First-principles data

compound & space group & case & theory & remark & result \\
\hline
AlGa$_2$InO$_6$ & R3, no. 146 & ordered, space group R3, 100% unlike pairs & MACE-MPA-0+D3(BJ) (machine-learned potential) & - & volume 10 Å³/atom \\
Cs2MnZnF6 & P4/mmm & - & DFT-r2SCAN & - & total magnetic moment per atom 0.0 μ_B/atom \\
PFeO3 & P4mm & at 5 GPa & r²SCAN+rVV10 & - & largest single-site spin moment (m$_{max}$) 3.906 μB \\
TaWTe4 & P-6m2 & - & rVV10 & - & C33 49.05 GPa; C44 14.42 GPa; Poisson's ratio (Voigt–Reuss–Hill average) 0.243 \\
antiperovskite Fe$_3$NZn & - & - & DFT-PBE & doubtful & volume 11 Å³/atom \\
MgO$_2$Zn & R$\bar{3}$m, no. 166 & - & DFT-r2SCAN & doubtful: it includes the strain energy of another functional's geometry & heat of formation -2.3 eV atom⁻¹ \\
HfN$_6$Nb$_2$Ta$_3$ & P3m1, no. 156 & constrained to the HfZr$_3$Nb$_2$N$_6$ lattice & DFT-PBEsol & - & avg. NN distance r$_{NN}$ 2.229 Å; average distance from the Ta site to its 6 nearest neighbors 2.229 Å \\
GaInSe$_2$ & P$\bar{3}$m1, no. 164 & - & PBE+D3(BJ) & - & volume 27 Å³/atom \\